r2SCAN predicts that an O vacancy near the interface of Hf0.5Zr0.5O2/SiO2 on Si(001) (4.6 Å into the amorphous Hf0.5Zr0.5O2 from interface 2, the first interface of SiO2 with Hf0.5Zr0.5O2, at a site bonded to 2 Hf + 1 Zr, Fermi level at the VBM of Si, against O2 molecules) (remark: one site in one model; not converged with the cell's size; not checked against measurements) has a formation energy of the +1 charge state of 5.28 eV.